| crystal | space group | case | functional | remark | result | experiment |
|---|---|---|---|---|---|---|
| ordered BeSe0.5S0.5 | P-4m2 | - | GGA-PBE | - | D_calc 3.369 g/cm3; ⟨d_NN⟩ 2.158 angstrom; average distance between Se and its 4 nearest neighbours 2.219 angstrom; average distance between S and its 4 nearest neighbours 2.138 angstrom | - |
| TiGeSi | - | (010)-oriented slab, about 9 Å thick (on the ordered crystal's own axes), with C for the outermost Ge | GGA-PBEsol | - | ⟨d_NN⟩ 2.035 angstrom; thickness t measured between outermost atomic centres 6.311 angstrom; nearest-neighbor distance between a substituted site and the rest of the film 1.821 angstrom | - |
| ordered PbS0.5Se0.5(11-20) surface | R-3m | 8.6 Å film | GGA-PBE | - | electron affinity (EA) 3.41 eV | - |
| NiAs | Cm | - | GGA-PBEsol | - | lattice parameter a 6.186 angstrom; unit cell dimension b 10.82 angstrom; c lattice constant 4.965 angstrom | - |
| ordered W0.75Mo0.25SeTe0.75S0.25 | Pm | - | PET-OMat-S+D3(BJ) (machine-learned potential) | - | ΔH_f -0.44 eV atom⁻¹ | - |
| MoSeTe | P63mc | isolated sheet, 1 layer | rVV10 | doubtful | electron affinity (EA) 3.69 eV | - |
| ordered BiBr1.5I1.5 | Cm | isolated sheet, 2 layers | PBE+D3(BJ) | - | directional harmonic mean hole mass ⟨1/m_h*⟩⁻¹ 1.661 m_0 | - |
| BaSnF4 | P4/nmm | - | PBE+D3(BJ) | - | lattice parameter a 4.399 angstrom; c lattice constant 10.79 angstrom; D_calc 5.281 g/cm3; ⟨d_NN⟩ 2.344 angstrom; mean interlayer distance 10.79 angstrom | a = 4.344, c = 11.232 Å (tetragonal, powder, precipitated and leached in water, crystallites about 14 by 46 nm, X-ray diffraction), density 5.15 g/cm³ (tetragonal, X-ray density) |
| Al2HfMoO8 | Cm | - | GGA-PBEsol | doubtful | directional harmonic mean hole mass ⟨1/m_h*⟩⁻¹ 7.705 m_0 | - |
| VSnS4 | P2/m | isolated sheet, 1 layer | DFT-LDA | - | net spin moment 0.11 μB/atom | - |
| FeNiB2 | P21/m | - | GGA-PBE | - | mean atomic volume 7.9 A^3/atom | - |
| rutile MgF2 | P42/mnm | - | HSE06@PBE | - | calculated band gap 9.34 eV | band gap 12.2 eV |
| β-SrSi2 | - | - | PBE+D3 | - | density of states within about 0.2 eV of the Fermi energy 0.261 states/eV per atom | - |
| B2 CoAl | Pm-3m | (110) surface, 12.0 Å film | GGA-PBE | - | WF 4.87 eV | - |
| Mo2S3Te | P3m1 | neutral O interstitial, 24-atom cell | r²SCAN | - | calculated maximum gap around the Fermi energy 0.231 eV; calculated E_LUMO − E_HOMO 0.231 eV | - |
| TiWTa2Ge4Si4 | C222 | - | r²SCAN | - | mean atomic volume 15.0 A^3/atom | - |
| CsCl-type TiRu | - | neutral titanium monovacancy, 32-atom cell | r²SCAN | - | mean radial shift ⟨Δr⟩ of the defect's first neighbours (negative if inward) 0.028 angstrom; max. displacement of host atoms 0.084 angstrom | - |
| TaNbC | P3m1 | - | GGA-PBE | - | lattice parameter a 3.130 angstrom; c lattice constant 4.975 angstrom; D_calc 11.25 g/cm3; ⟨d_NN⟩ 2.196 angstrom; shortest interatomic distance d_min 2.193 angstrom | - |
| AuCu3-type YSn3 | Pm-3m | - | WC | doubtful | density of states within about 0.2 eV of the Fermi energy 0.504 states/eV per atom; average Fermi velocity 6.955 10⁵ m/s | - |
| Rb2PdC2 | P-3m1 | - | r²SCAN | - | ΔH_f -0.10 eV atom⁻¹ | - |
| C49 HfSi2 | Cmcm | neutral Si vacancy (next to 6 Hf and 2 Si), 30-atom cell, Hf-rich | PET-OMat-S (machine-learned potential) | - | defect formation energy 0.02 eV | - |
| LiScTe2 | R3m | - | revPBE | - | mean atomic volume 35.8 A^3/atom | - |
| hcp Ag(0001) surface | - | 4.7 Å film | PET-MAD-S 1.6 (machine-learned potential) | - | surface energy γ 0.90 J m-2 | Ag (Fm-3m): mean surface energy 1.14 J/m² (crystal-vapour) |
| CsRb | - | (010) film, about 13 Å thick (on the ordered crystal's own axes), with Ba for the outermost Cs | PBE+D3(BJ) | - | density of states within about 0.2 eV of the Fermi energy 1.574 states/eV per atom | - |